Simulation summary

Zr2CdIn (Cmmm), (021) facet; DFT-r2SCAN (remark: on (021), with the saddle 0.28 eV below the gas); barrier to splitting gaseous NH3 in r2SCAN: 0.00 eV
Hf2MoTl (Fm-3m), (110) facet; DFT-r2SCAN (remark: on (110), with the saddle 0.49 eV below the gas); barrier to splitting gaseous NH3 in r2SCAN: 0.00 eV
Re3Fe (I4/mmm), (112) facet; DFT-r2SCAN (remark: on (112), with the saddle 0.10 eV below the gas); barrier to splitting gaseous NH3 in r2SCAN: 0.00 eV
Zr4SiC2 (P63/mmc), (0001) facet; DFT-r2SCAN (remark: on (0001), with the saddle 0.73 eV below the gas); barrier to splitting gaseous NH3 in r2SCAN: 0.00 eV